Relaxed structures from a DFT study of S on Si's site at the Frank partial of interstitial type in Si (Fd-3m)

They can include metastable forms and reference structures, such as a clean host or a free molecule. Learned potentials proposed many of the starting structures, and made any amorphous part.

The defect in the dipole's cell (SSi623), relaxed in r2SCAN:
624
Lattice="20.0514 -20.3168 -0.0005 20.2121 20.3168 -0.0013 0 0 15.3992" pbc="T T T"
Si 25.359 -12.393 0.019
Si 18.649 -9.757 0.022
Si 14.116 -9.166 0.012
Si 20.896 -9.01 0.037
Si 14.132 -6.773 0.046
Si 25.565 6.778 0.034
Si 18.796 9.022 0.033
Si 25.58 9.172 0.001
Si 21.045 9.769 0.014
Si 14.329 12.411 0.015
Si 25.371 -10.05 0.051
Si 27.655 -9.52 0.091
Si 27.648 -7.139 0.099
Si 20.917 -6.659 0.072
Si 29.912 -6.557 0.101
Si 23.194 -5.972 0.084
Si 16.366 -5.898 0.066
Si 29.929 -4.164 0.124
Si 23.238 -3.597 0.117
Si 16.379 -3.518 0.113
Si 25.517 -2.884 0.13
Si 11.797 -2.813 0.12
Si 18.657 -2.738 0.117
Si 21.037 2.748 0.113
Si 27.905 2.781 0.091
Si 23.318 3.525 0.1
Si 16.451 3.606 0.13
Si 23.329 5.906 0.057
Si 16.494 5.983 0.091
Si 9.777 6.564 0.125
Si 18.773 6.671 0.07
Si 12.041 7.146 0.109
Si 12.036 9.529 0.089
Si 14.318 10.065 0.052
Si 25.477 -0.46 0.201
Si 18.708 -0.365 0.177
Si 20.982 0.376 0.168
Si 14.165 2.896 0.16
Si 9.759 4.167 0.174
Si 27.754 0.265 0.268
Si 14.174 0.474 0.273
Si 11.913 -0.295 0.424
Si 8.3 -1.341 1.477
Si 6.012 -1.138 1.606
Si 33.659 -1.096 1.66
Si 5.954 1.124 1.664
Si 33.821 1.169 1.736
Si 3.845 1.955 1.75
Si 22.087 18.348 1.741
Si 19.754 -19.145 1.763
Si 6.385 -4.772 1.844
Si 8.502 -3.638 1.843
Si 35.795 -1.913 1.759
S 31.682 1.585 1.808
Si 37.822 1.988 1.753
Si 22.129 16.006 1.839
Si 19.94 19.16 1.762
Si 24.121 -16.062 1.876
Si 17.571 -15.987 1.856
Si 19.766 -15.198 1.868
Si 26.444 -13.251 1.943
Si 13.102 -13.164 1.893
Si 19.761 -12.866 1.906
Si 15.287 -12.211 1.905
Si 21.996 -12.137 1.922
Si 15.28 -9.859 1.935
Si 10.808 -9.577 1.9
Si 10.854 -7.197 1.893
Si 33.318 -4.717 1.895
Si 35.61 -4.223 1.871
Si 31.262 3.776 1.945
Si 6.365 4.74 1.9
Si 33.384 4.839 1.875
Si 28.84 7.203 1.895
Si 22.194 9.028 1.941
Si 28.888 9.584 1.896
Si 24.423 9.883 1.922
Si 17.701 12.159 1.916
Si 24.43 12.241 1.887
Si 19.937 12.884 1.896
Si 26.613 13.218 1.869
Si 13.244 13.271 1.941
Si 19.934 15.216 1.856
Si 28.739 -10.437 2.019
Si 22.017 -9.801 1.959
Si 24.293 -9.17 1.977
Si 17.508 -9.01 1.951
Si 30.993 -7.487 2.015
Si 24.317 -6.803 2.005
Si 17.52 -6.65 1.987
Si 26.6 -6.173 2.022
Si 12.975 -6.032 1.974
Si 19.781 -5.878 2
Si 26.649 -3.755 2.045
Si 12.965 -3.595 2.035
Si 19.812 -3.515 2.037
Si 22.099 -2.787 2.046
Si 15.225 -2.736 2.045
Si 24.475 2.739 2.029
Si 19.885 3.529 2.035
Si 26.74 3.588 2.004
Si 19.915 5.893 1.997
Si 26.723 6.03 1.959
Si 13.107 6.21 2.038
Si 22.179 6.666 1.978
Si 15.387 6.831 2.012
Si 8.695 7.5 2.035
Si 15.407 9.195 1.977
Si 17.682 9.823 1.955
Si 10.953 10.45 2.016
Si 28.934 -3.091 2.061
Si 22.127 -0.411 2.099
Si 24.393 0.343 2.129
Si 17.569 0.423 2.111
Si 17.595 2.8 2.057
Si 10.792 3.158 2.133
Si 13.07 3.802 2.075
Si 28.959 -0.611 2.172
Si 15.303 -0.34 2.17
Si 10.874 0.719 2.424
Si 8.825 -0.07 3.339
Si 30.899 0.195 3.399
Si 5.034 -1.93 3.553
Si 32.532 -1.529 3.633
Si 7.152 1.594 3.585
Si 20.762 -18.341 3.697
Si 2.879 -1.16 3.658
Si 36.84 -1.139 3.678
Si 2.846 1.154 3.675
Si 36.893 1.172 3.7
Si 34.767 1.975 3.664
Si 18.926 18.352 3.688
Si 20.839 -15.998 3.789
Si 23.055 -15.26 3.804
Si 16.5 -15.208 3.795
Si 16.448 -12.889 3.828
Si 23.084 -12.945 3.844
Si 18.659 -12.088 3.837
Si 11.955 -10.224 3.83
Si 9.705 -6.544 3.808
Si 5.181 -4.22 3.76
Si 9.725 -4.153 3.791
Si 32.236 -3.835 3.81
Si 7.446 3.88 3.822
Si 34.549 4.26 3.802
Si 29.989 6.572 3.816
Si 32.128 7.731 3.818
Si 25.581 9.171 3.849
Si 27.74 10.243 3.821
Si 21.049 12.111 3.825
Si 27.783 12.608 3.799
Si 23.262 12.916 3.809
Si 16.61 12.968 3.835
Si 23.225 15.238 3.769
Si 16.638 15.285 3.795
Si 18.859 16.011 3.778
Si 25.363 -12.387 3.868
Si 25.377 -10.042 3.9
Si 18.657 -9.748 3.872
Si 27.66 -9.508 3.938
Si 14.118 -9.159 3.863
Si 20.905 -9.001 3.887
Si 27.655 -7.123 3.945
Si 14.132 -6.768 3.897
Si 20.927 -6.651 3.92
Si 29.917 -6.535 3.947
Si 23.207 -5.962 3.934
Si 16.368 -5.896 3.916
Si 27.902 2.808 3.942
Si 23.32 3.526 3.947
Si 29.963 4.179 3.853
Si 23.33 5.907 3.906
Si 16.494 5.983 3.94
Si 18.773 6.671 3.919
Si 25.566 6.777 3.882
Si 18.796 9.022 3.882
Si 12.036 9.53 3.938
Si 21.045 9.769 3.863
Si 14.319 10.062 3.9
Si 14.331 12.407 3.863
Si 29.926 -4.13 3.969
Si 23.252 -3.587 3.965
Si 16.38 -3.516 3.963
Si 25.541 -2.878 3.981
Si 11.796 -2.813 3.97
Si 18.659 -2.736 3.967
Si 18.711 -0.364 4.028
Si 20.988 0.376 4.017
Si 21.039 2.749 3.962
Si 14.165 2.896 4.009
Si 16.451 3.606 3.979
Si 9.758 4.166 4.023
Si 9.777 6.564 3.975
Si 12.041 7.147 3.959
Si 25.56 -0.461 4.063
Si 27.855 0.278 4.12
Si 14.172 0.474 4.122
Si 11.912 -0.295 4.273
Si 8.299 -1.341 5.327
Si 31.461 1.42 5.382
Si 6.011 -1.139 5.456
Si 5.951 1.123 5.516
Si 33.734 1.165 5.523
Si 19.779 -19.148 5.634
Si 35.86 -1.94 5.611
Si 33.758 -1.095 5.554
Si 3.841 1.955 5.604
Si 37.857 1.989 5.641
Si 22.084 18.346 5.592
Si 19.936 19.157 5.614
Si 24.121 -16.061 5.727
Si 17.581 -15.987 5.715
Si 19.772 -15.196 5.722
Si 13.093 -13.186 5.74
Si 10.853 -7.194 5.744
Si 6.385 -4.773 5.695
Si 33.326 -4.709 5.736
Si 35.624 -4.239 5.721
Si 8.502 -3.638 5.694
Si 31.211 3.698 5.744
Si 6.365 4.741 5.75
Si 33.328 4.81 5.724
Si 28.886 9.591 5.748
Si 24.43 12.24 5.737
Si 19.937 12.883 5.746
Si 26.613 13.217 5.721
Si 19.935 15.215 5.708
Si 22.131 16.004 5.689
Si 26.445 -13.249 5.792
Si 19.765 -12.865 5.759
Si 15.276 -12.218 5.755
Si 21.997 -12.138 5.774
Si 15.278 -9.863 5.785
Si 22.015 -9.803 5.809
Si 10.807 -9.572 5.753
Si 24.29 -9.176 5.828
Si 17.507 -9.011 5.8
Si 17.521 -6.65 5.836
Si 12.974 -6.03 5.824
Si 19.784 -5.876 5.849
Si 19.916 5.893 5.846
Si 26.722 6.039 5.811
Si 22.179 6.666 5.828
Si 28.839 7.213 5.753
Si 22.194 9.028 5.791
Si 15.407 9.195 5.827
Si 17.682 9.824 5.803
Si 24.424 9.882 5.772
Si 17.701 12.161 5.764
Si 13.247 13.276 5.782
Si 28.74 -10.433 5.867
Si 30.996 -7.478 5.862
Si 24.311 -6.812 5.856
Si 26.59 -6.193 5.875
Si 26.628 -3.784 5.901
Si 12.964 -3.594 5.885
Si 19.816 -3.513 5.885
Si 28.908 -3.142 5.941
Si 22.106 -2.784 5.893
Si 15.224 -2.735 5.894
Si 22.145 -0.408 5.94
Si 24.477 2.745 5.878
Si 17.595 2.8 5.905
Si 19.885 3.529 5.883
Si 26.739 3.6 5.863
Si 13.07 3.802 5.924
Si 13.107 6.21 5.886
Si 15.387 6.831 5.862
Si 8.696 7.503 5.883
Si 10.954 10.456 5.863
Si 15.301 -0.339 6.018
Si 24.423 0.349 5.971
Si 17.567 0.423 5.958
Si 10.792 3.157 5.982
Si 28.85 -0.701 6.183
Si 10.873 0.719 6.274
Si 8.824 -0.071 7.19
Si 30.87 0.089 7.183
Si 5.035 -1.932 7.404
Si 7.151 1.594 7.435
Si 32.538 -1.575 7.456
Si 2.879 -1.162 7.508
Si 36.847 -1.14 7.542
Si 2.853 1.152 7.536
Si 36.828 1.173 7.54
Si 34.681 1.953 7.474
Si 18.931 18.354 7.549
Si 20.771 -18.343 7.567
Si 20.84 -16 7.642
Si 16.479 -15.219 7.641
Si 5.183 -4.222 7.612
Si 9.725 -4.152 7.642
Si 34.524 4.243 7.639
Si 23.226 15.238 7.62
Si 18.859 16.012 7.629
Si 23.055 -15.261 7.656
Si 16.439 -12.898 7.676
Si 23.083 -12.948 7.696
Si 25.362 -12.39 7.718
Si 18.651 -12.093 7.686
Si 11.955 -10.229 7.679
Si 18.652 -9.753 7.722
Si 14.116 -9.161 7.712
Si 20.9 -9.006 7.737
Si 14.132 -6.77 7.746
Si 9.704 -6.543 7.66
Si 32.246 -3.864 7.663
Si 7.446 3.88 7.671
Si 29.964 4.177 7.676
Si 29.988 6.563 7.671
Si 25.566 6.779 7.736
Si 32.123 7.725 7.665
Si 18.796 9.023 7.731
Si 25.58 9.173 7.701
Si 21.046 9.769 7.713
Si 14.319 10.065 7.747
Si 27.74 10.242 7.676
Si 21.049 12.11 7.675
Si 14.33 12.411 7.71
Si 27.783 12.608 7.652
Si 23.263 12.916 7.659
Si 16.611 12.963 7.688
Si 16.641 15.276 7.65
Si 25.374 -10.047 7.75
Si 27.658 -9.516 7.789
Si 27.652 -7.134 7.797
Si 20.922 -6.655 7.771
Si 29.916 -6.552 7.804
Si 23.201 -5.968 7.784
Si 16.367 -5.897 7.765
Si 29.933 -4.155 7.837
Si 23.244 -3.592 7.817
Si 16.38 -3.517 7.811
Si 25.531 -2.885 7.836
Si 11.796 -2.813 7.82
Si 18.658 -2.737 7.813
Si 21.038 2.75 7.81
Si 27.901 2.821 7.801
Si 23.319 3.527 7.798
Si 16.451 3.606 7.828
Si 23.33 5.908 7.756
Si 16.494 5.983 7.789
Si 9.777 6.564 7.823
Si 18.773 6.672 7.768
Si 12.041 7.146 7.806
Si 12.036 9.529 7.784
Si 25.532 -0.463 7.933
Si 18.711 -0.364 7.87
Si 20.989 0.377 7.856
Si 14.164 2.896 7.858
Si 9.758 4.166 7.872
Si 14.171 0.474 7.97
Si 11.912 -0.295 8.122
Si 27.802 0.299 8.051
Si 8.298 -1.342 9.178
Si 31.378 1.348 9.194
Si 6.01 -1.139 9.307
Si 33.721 -1.11 9.397
Si 5.956 1.123 9.37
Si 33.664 1.151 9.351
Si 22.088 18.348 9.445
Si 19.741 -19.147 9.483
Si 6.386 -4.775 9.548
Si 8.502 -3.638 9.545
Si 35.833 -1.941 9.46
Si 3.847 1.954 9.46
Si 37.803 1.98 9.485
Si 22.13 16.005 9.539
Si 19.941 19.158 9.47
Si 24.122 -16.063 9.578
Si 17.566 -15.994 9.56
Si 19.76 -15.203 9.57
Si 26.444 -13.253 9.642
Si 13.082 -13.205 9.586
Si 19.756 -12.872 9.607
Si 15.265 -12.229 9.602
Si 21.99 -12.144 9.623
Si 15.272 -9.872 9.633
Si 10.807 -9.576 9.603
Si 17.5 -9.017 9.649
Si 10.854 -7.197 9.594
Si 33.323 -4.724 9.595
Si 35.62 -4.243 9.572
Si 31.194 3.644 9.567
Si 6.365 4.739 9.6
Si 33.307 4.787 9.565
Si 28.841 7.204 9.608
Si 22.194 9.029 9.642
Si 28.888 9.584 9.603
Si 24.424 9.883 9.624
Si 17.702 12.158 9.616
Si 24.43 12.24 9.589
Si 19.937 12.884 9.597
Si 26.615 13.214 9.575
Si 13.246 13.265 9.636
Si 19.935 15.215 9.558
Si 28.739 -10.44 9.717
Si 22.009 -9.809 9.659
Si 24.284 -9.183 9.677
Si 30.997 -7.498 9.713
Si 24.303 -6.82 9.706
Si 17.515 -6.656 9.686
Si 26.583 -6.204 9.726
Si 12.974 -6.032 9.674
Si 19.776 -5.882 9.698
Si 12.964 -3.595 9.735
Si 19.807 -3.519 9.734
Si 22.093 -2.79 9.743
Si 15.225 -2.736 9.743
Si 24.468 2.742 9.731
Si 19.884 3.53 9.732
Si 26.731 3.598 9.72
Si 19.915 5.895 9.696
Si 26.72 6.037 9.665
Si 13.107 6.21 9.736
Si 22.18 6.667 9.678
Si 15.387 6.831 9.711
Si 8.695 7.497 9.733
Si 15.407 9.195 9.675
Si 17.683 9.822 9.654
Si 10.954 10.442 9.712
Si 26.618 -3.798 9.752
Si 28.897 -3.157 9.792
Si 22.115 -0.413 9.789
Si 24.379 0.344 9.827
Si 17.565 0.423 9.803
Si 17.594 2.8 9.754
Si 10.792 3.158 9.832
Si 13.07 3.802 9.774
Si 15.3 -0.34 9.865
Si 28.824 -0.717 10.059
Si 10.877 0.719 10.123
Si 8.83 -0.072 11.039
Si 30.836 0.092 11.069
Si 5.034 -1.93 11.256
Si 32.508 -1.574 11.311
Si 7.16 1.594 11.285
Si 34.595 1.929 11.327
Si 20.752 -18.346 11.409
Si 2.878 -1.161 11.362
Si 36.832 -1.141 11.385
Si 2.84 1.152 11.383
Si 36.765 1.171 11.39
Si 18.92 18.357 11.396
Si 20.835 -16.003 11.489
Si 23.051 -15.265 11.504
Si 16.464 -15.23 11.486
Si 23.078 -12.952 11.544
Si 16.429 -12.908 11.522
Si 18.641 -12.101 11.535
Si 11.954 -10.235 11.528
Si 9.706 -6.546 11.51
Si 5.18 -4.22 11.461
Si 9.726 -4.154 11.492
Si 32.234 -3.867 11.516
Si 7.448 3.881 11.521
Si 29.974 4.139 11.52
Si 34.508 4.226 11.48
Si 29.996 6.534 11.52
Si 32.12 7.717 11.511
Si 27.746 10.232 11.533
Si 21.048 12.111 11.526
Si 27.787 12.6 11.506
Si 23.261 12.917 11.51
Si 16.611 12.963 11.538
Si 23.224 15.239 11.471
Si 16.641 15.277 11.499
Si 18.857 16.014 11.478
Si 25.357 -12.396 11.567
Si 25.368 -10.054 11.6
Si 18.645 -9.761 11.571
Si 27.653 -9.526 11.638
Si 14.114 -9.165 11.561
Si 20.893 -9.014 11.586
Si 27.644 -7.147 11.648
Si 14.131 -6.773 11.595
Si 20.914 -6.663 11.619
Si 29.911 -6.574 11.647
Si 23.19 -5.979 11.633
Si 16.365 -5.899 11.615
Si 23.329 5.908 11.607
Si 16.493 5.984 11.64
Si 18.773 6.671 11.619
Si 25.567 6.779 11.588
Si 18.795 9.023 11.583
Si 25.581 9.171 11.553
Si 12.037 9.526 11.637
Si 21.045 9.77 11.564
Si 14.32 10.06 11.598
Si 14.332 12.404 11.562
Si 29.922 -4.187 11.677
Si 23.229 -3.603 11.665
Si 16.378 -3.519 11.661
Si 25.512 -2.905 11.685
Si 11.797 -2.813 11.67
Si 18.655 -2.738 11.664
Si 18.699 -0.365 11.719
Si 20.969 0.377 11.706
Si 21.034 2.749 11.661
Si 27.893 2.801 11.651
Si 14.165 2.896 11.708
Si 23.315 3.528 11.65
Si 16.451 3.607 11.678
Si 9.76 4.166 11.723
Si 9.778 6.563 11.674
Si 12.041 7.145 11.658
Si 25.481 -0.482 11.775
Si 14.175 0.474 11.821
Si 27.728 0.269 11.882
Si 11.914 -0.295 11.973
Si 8.303 -1.342 13.027
Si 6.015 -1.138 13.155
Si 33.706 -1.119 13.25
Si 5.958 1.123 13.214
Si 33.567 1.137 13.22
Si 31.258 1.259 13.162
Si 19.726 -19.148 13.327
Si 35.823 -1.936 13.307
Si 3.849 1.955 13.3
Si 37.785 1.978 13.319
Si 22.079 18.349 13.295
Si 19.929 19.158 13.319
Si 24.121 -16.062 13.426
Si 17.563 -15.996 13.403
Si 19.757 -15.207 13.417
Si 13.078 -13.214 13.432
Si 10.854 -7.201 13.445
Si 6.385 -4.772 13.395
Si 33.325 -4.727 13.438
Si 35.619 -4.239 13.418
Si 8.503 -3.638 13.394
Si 31.198 3.589 13.419
Si 6.365 4.739 13.45
Si 33.295 4.776 13.405
Si 24.429 12.241 13.438
Si 19.935 12.886 13.447
Si 26.612 13.218 13.421
Si 19.931 15.218 13.408
Si 22.127 16.006 13.39
Si 26.443 -13.252 13.492
Si 19.751 -12.877 13.455
Si 15.261 -12.233 13.45
Si 21.984 -12.152 13.472
Si 15.271 -9.875 13.483
Si 22 -9.82 13.508
Si 10.808 -9.582 13.452
Si 24.272 -9.199 13.527
Si 17.499 -9.019 13.499
Si 17.515 -6.657 13.536
Si 12.975 -6.034 13.524
Si 19.776 -5.883 13.549
Si 19.915 5.893 13.547
Si 26.724 6.031 13.515
Si 22.178 6.666 13.528
Si 28.858 7.174 13.464
Si 22.193 9.028 13.492
Si 15.406 9.196 13.528
Si 28.896 9.564 13.458
Si 17.682 9.824 13.506
Si 24.422 9.883 13.473
Si 17.699 12.161 13.468
Si 13.246 13.264 13.484
Si 28.738 -10.439 13.569
Si 30.996 -7.494 13.565
Si 24.283 -6.843 13.555
Si 26.556 -6.237 13.575
Si 26.575 -3.847 13.602
Si 12.965 -3.596 13.585
Si 19.807 -3.519 13.585
Si 28.839 -3.234 13.615
Si 22.092 -2.789 13.595
Si 15.225 -2.736 13.594
Si 22.098 -0.411 13.634
Si 24.468 2.739 13.578
Si 17.594 2.8 13.606
Si 19.883 3.529 13.584
Si 26.737 3.595 13.568
Si 13.071 3.802 13.625
Si 13.107 6.21 13.587
Si 15.387 6.832 13.562
Si 8.695 7.499 13.584
Si 10.954 10.445 13.564
Si 15.302 -0.34 13.718
Si 24.352 0.345 13.668
Si 17.568 0.422 13.659
Si 10.793 3.158 13.682
Si 28.736 -0.834 13.793
Si 10.877 0.719 13.973
Si 8.828 -0.071 14.889
Si 30.612 -0.108 14.957
Si 5.036 -1.93 15.102
Si 32.455 -1.579 15.129
Si 7.156 1.595 15.134
Si 34.602 1.955 15.135
Si 20.764 -18.343 15.242
Si 2.881 -1.161 15.206
Si 36.82 -1.138 15.235
Si 2.849 1.153 15.222
Si 36.77 1.176 15.238
Si 18.911 18.36 15.249
Si 20.836 -16.001 15.336
Si 16.478 -15.222 15.334
Si 5.181 -4.22 15.31
Si 9.726 -4.153 15.341
Si 34.518 4.247 15.314
Si 27.784 12.606 15.349
Si 23.224 15.239 15.319
Si 18.852 16.016 15.329
Si 23.052 -15.263 15.354
Si 16.434 -12.901 15.37
Si 23.08 -12.949 15.394
Si 18.647 -12.097 15.384
Si 11.956 -10.237 15.378
Si 9.705 -6.544 15.358
Si 32.247 -3.875 15.358
Si 7.447 3.881 15.371
Si 30.005 4.089 15.384
Si 30.011 6.508 15.391
Si 32.127 7.712 15.364
Si 27.741 10.24 15.371
Si 21.048 12.111 15.374
Si 23.261 12.917 15.358
Si 16.608 12.969 15.391
Si 16.634 15.286 15.35
